Simulation summary

formula  case  theory  remark  electric quadrupole coupling constant C_Q of the O-17 nucleus [MHz]
amorphous InGaZnO₄  O atom (bonded to 1 In, 2 Ga and 1 Zn at 1.88 to 2.14 Å), pristine, quenched model 8  LAK on r²SCAN geometries  such values missed their lab check; a learned potential made the glass  -1.94